Computed values

Task: estimate the HSE06 hybrid DFT result for Ba2ScBiPb2O9 [Cmmm, #65].
Answer: calculated energy gap 2.03 eV

Q: What does HISS give for Mn2Fe5Pd [Imm2, #44] (remark: not the ground state)?
A: The calculated energy gap is 0.00 eV.

Q: What does r2SCAN meta-GGA give for AuAlSe2 [I-42d, #122] (on the lattice of AgAlSe2)?
A: The calculated energy gap is 0.56 eV.

Q: What does r2SCANh give for Ge6Se5Te [C2/m]?
A: The calculated energy gap is 0.47 eV.

Q: What does mBEEF give for Fe2Pd3Ni3 [Pmmm]?
A: The calculated energy gap is 0.00 eV.

Task: estimate the DFT (PBEsol) result for SrPb4Se4S [Immm, #71] (-2% biaxial strain in the (100) plane).
Answer: calculated energy gap 0.58 eV

Q: What does HSE06 hybrid DFT give for Sc5PSe4 [I4/m]?
A: The calculated energy gap is 0.00 eV.

Task: estimate the HSE06 hybrid DFT result for boron antimonide [P42/mnm, #136] (+2.4% shear strain between [110] and [001]).
Answer: calculated energy gap 1.10 eV